First-principles data

Compound & Space group & Case & Method & Remark & Result \\
\hline
niobium disilicide & P6₂22 & Fe atom occupying a Si lattice site (Fe_Si) & optB86b-vdW on r2SCAN geometries & not checked against measurements & Fe impurity formation energy, referenced to bulk Fe and bulk Si 1.53 eV \\
aluminum & Fm3̄m & interstitial P (Pᵢ), preferred site, P with 6 neighboring Al, host Al displaced from regular lattice positions, P referenced to gas-phase P2 & RPBE on rescaled r2SCAN geometries & not checked against measurements & solution energy without ZPE correction 1.59 eV; energy of solution corrected for zero-point vibrations using r2SCAN frequencies 1.62 eV \\
Ta4N3 & I4/mmm & Rh on N's site, vacancy-ordered rock-salt structure, the lowest of the inequivalent sites & PBEsol on r2SCAN geometries & not checked against measurements & solution energy of Rh relative to bulk Rh and N₂ 6.96 eV \\
HfC & Fm-3m & Sb on C's site & r2SCAN meta-GGA & not checked against measurements & solution energy of Sb relative to bulk Sb and diamond 6.28 eV \\
trinickel silicide & Pm3̄m & Na atom occupying a Ni lattice site (Na_Ni) & PBEsol on r2SCAN geometries & not checked against measurements & Na impurity formation energy, referenced to bulk Na and bulk Ni 3.20 eV \\
an extra Pt atom in amorphous HfO2 & - & charge +4, Fermi level at mid-gap, mean over cells' lowest sites & HSE06 on r2SCAN geometries & not checked against measurements; a learned potential made the glass; the glass settled further in some cells & insertion energy relative to an isolated Pt atom 0.30 eV \\
interstitial Ir in amorphous MgSiO₃ & - & charge state +3, EF at midgap, averaged over the lowest-energy site of each cell & HSE06 on r2SCAN geometries & not checked against measurements; a learned potential made the glass & insertion energy relative to an isolated Ir atom -1.37 eV \\
CuAl2 & I4/mcm & Re on Cu's site, rich limits set by the pure elements or spontaneous vacancies, ignoring other compounds & optB86b-vdW on r2SCAN geometries & not checked against measurements & Re impurity formation energy in the Cu-rich limit, referenced to bulk Re 0.54 eV; Re impurity formation energy in the Al-rich limit, referenced to bulk Re 0.06 eV \\